According to HISS, MgIn5O8 (F-43m) has a volume of 13.2 Å³/atom.